DFT results

With harmonic transition-state theory on rev-vdW-DF2, we obtain for the reaction cyclo[C(CH2CH3)(O)CCHCHCH]* + O* → cyclo[C(CH2CH3)(O)CCCHCH]* + OH* on Ru(10-15) (remark: this method missed its lab check on barriers) a common logarithm of the rate constant of the forward reaction in s⁻¹ per site, at 200 °C and unit coverages of -1.8, a common logarithm of the rate constant of the forward reaction in s⁻¹ per site, at 300 °C and unit coverages of 0.9, a common logarithm of the rate constant of the forward reaction in s⁻¹ per site, at 400 °C and unit coverages of 2.7 and a log10 k_b (s⁻¹ per site, unit coverages) at 300 °C of 1.7.
With r2SCAN+rVV10//rev-vdW-DF2, we obtain for the reaction MoO₂Br₂* + B* → MoO₂Br* + BBr* on Mo(110) precovered with 23.2 B per nm² (supercell area of 1.12 nm²) (remark: the same calculation in rev-vdW-DF2 missed its lab check on clean surfaces' barriers; only an estimate, as no saddle converged; it binds differently on the clean surface) an E_TS(covered) − E_TS(clean), both relative to the gas phase of 3.64 eV.
With GGA-PBEsol, we obtain for rutile-phase TiO₂ containing 1 Sr in place of Ti and 2 F in place of O per 8 formula units (lowest-energy configuration found, relaxed at zero stress, space group Imm2, ideal rutile axes a ≤ b, single domain, clamped, 0 K) (remark: the same calculation in r2SCAN+rVV10 missed its lab check; undoped rutile TiO2 comes out much too soft) an avg. static dielectric constant κ of 35.5, a total (electronic + ionic) dielectric constant along a of 37.0, a total (electronic + ionic) dielectric constant along b of 37.0 and a c-axis static κ of 32.5.
With RPBE on rescaled rev-vdW-DF2 geometries, we obtain for Sn-doped Rh(111) (one substitutional Sn in the topmost layer) (remark: the same calculation in rev-vdW-DF2 missed its lab check on pure metals) an energy to substitute tin for rhodium, with solid α-tin and solid rhodium as reservoirs of -1.75 eV and a ΔE_seg (this site minus the equivalent site at 4.3 Å depth) of -1.35 eV.
Calculations on a shorted capacitor of wurtzite AlN (0001) between Al(001) electrodes (8 cation planes thick, fcc Al strained to fit the film, abrupt single-domain model) with PBEsol on r2SCAN+rVV10 geometries (remark: not checked against measurements; an electrode reconstructed) yield a through-thickness electric field in the film (positive along P, negative against it) of 0.1 MV/cm.
Calculations on a rearranged configuration of a-Al₂O₃ with surface OH after HF adsorption at 1.8 molecules/nm² (1.11 nm² supercell) with r2SCAN+rVV10 (remark: a rebuilt layer, which a real surface needn't reach; from a provisional projection; one patch of a glass that a learned potential made) yield an average Al-O back-bond ICOHP before surface modification (bonds that stay intact, surface Al that receives 2 added F) of -5.53 eV and a final-state average ICOHP of the unbroken back bonds to O of surface Al atoms having 2 added F neighbors of -5.65 eV.
Calculations on H at the Σ7 (321)[-111] symmetric tilt grain boundary in fcc Cu (one solute atom per 0.96 nm²) with RPBE (remark: only its sign in r2SCAN was checked against measurements) yield a free-surface minus interface segregation energy per solute atom (Rice-Wang, negative = embrittling), with the most stable site on either fracture surface of -0.51 eV.
With scalar-relativistic Hartree-Fock, we obtain for a neutral Te atom interacting with a neutral Pb atom in vacuum (lowest state found, referenced to the free atoms) (remark: not checked against measurements; lacks spin-orbit coupling, which matters here) a V(r = 1.2 Å) of 159.1 eV, a V(r = 1.3 Å) of 104.6 eV, a V(r = 1.4 Å) of 69.48 eV, a V(r = 1.5 Å) of 46.40 eV, a V(r = 1.6 Å) of 30.88 eV and a V(r = 1.8 Å) of 12.93 eV.
Calculations on α-MoGe₂ (DFT-r2SCAN optimised structure, b_0 < a_0 < c_0) with r2SCAN + SOC + Boltzmann transport with a constant mean free path (remark: the same calculation in r2SCAN missed its lab check) yield a single-band carrier concentration at 295 K from the absolute value of the mean R_H of 1.02 ×10²² cm⁻³ and a μ_Hall/ℓ (T = 295 K, MFP ℓ in nm) of 0.600 cm²/Vs.
Calculations on the nitrogen-on-oxygen substitutional defect in amorphous indium-gallium-zinc oxide (In:Ga:Zn molar ratio of 3:1:1) (4-fold O site, pre-defect distances 2.00/2.06 Å to Zn and 2.12/2.21 Å to In) with r²SCAN (remark: a learned potential made the glass; not checked against measurements, and a related check on crystals missed; one site in one model) yield an ε(+1/−1) − E_v of 0.68 eV.
With r2SCAN + T-matrix and Boltzmann transport, we obtain for lithium substituting for silicon in beta-Si₃N₄ (charge state -3, free-carrier scattering neglected, defect concentration 1 × 10²⁰ cm⁻³, directionally averaged) (remark: this method missed its lab check on dopants that give free carriers; the defect's scattering is probably a little low; this method makes the pure crystal's conductivity far too high; a defect's relative effect may be much too large) a lattice thermal conductivity reduction at 300 K of 48 %.
Calculations on the gas-phase dissociative ionization e⁻ + GaClI2 → GaI2 + Cl⁺ + 2 e⁻ with CCSD(T)//ωB97X-D3(BJ) (remark: not checked against measurements) yield a thermochemical threshold at 0 K of 16.90 eV.
Calculations on a Ga atom (bonded to 5 O; to 4 O without the defect; 2.43 Å from the defect) at interstitial H (charge -1; as a hydroxyl; nearest metals Ga at 2.4 Å, Zn at 2.6 Å, In at 2.9 Å, Zn at 3.0 Å and Zn at 3.0 Å) in amorphous 1:3:2 indium-gallium-zinc oxide with r²SCAN (remark: not checked against measurements; a learned potential made the glass; metals trap two of the electrons, and in HSE06 such forms are almost never as stable as charge +1; includes a lasting rearrangement of the glass; without the cell's charged background, about 0.2 eV higher per unit of positive charge; with the core hole its sign may differ) yield an initial-state Ga 1s core-level binding energy shift relative to the Ga average in the defect-free film of -0.33 eV and a defect-induced initial-state shift in the Ga 1s binding energy of the same atom of -0.33 eV.
With scalar-relativistic CCSD(T), we obtain for an isolated pair of neutral Al and Zn atoms (lowest electronic state found, relative to the separate atoms) (remark: not checked against measurements) a V(r = 0.5 Å) of 769.7 eV, a V(r = 0.6 Å) of 450.2 eV, a V(r = 0.7 Å) of 270.6 eV, a V(r = 0.8 Å) of 158.8 eV, a V(r = 0.9 Å) of 95.56 eV and a V(r = 1 Å) of 59.89 eV.
Calculations on germanium (100) surface, initially bare with p(2×2) buckled dimers, after adsorption of 6.3 × 10¹⁴ HF molecules/cm² (1.28 nm² supercell) with r2SCAN+rVV10 (remark: a rebuilt layer, which a real surface needn't reach; this method missed its lab check on level shifts) yield a slab VBM vs. vacuum of -5.90 eV and an E_CBM − E_vac of the slab of -4.40 eV.
Calculations on cobalt substituting for hafnium in monoclinic HfO₂ (space group P2₁/c, No. 14) (charge -2, spin 3/2, about C1 symmetry, nucleus: Co with 6 O at 2.06 to 2.29 Å, part of the defect and with the most spin) with r2SCAN on HSE06 geometries (remark: transition-metal guests' couplings missed their lab check; the orbital term is left out, and may be large; in a test radical the isotropic part was over 25% off the all-electron value) yield a ⁵⁹Co isotropic hyperfine parameter a of -155 MHz and an anisotropic ⁵⁹Co hyperfine parameter b (A∥ = a + 2b) of 15.1 MHz.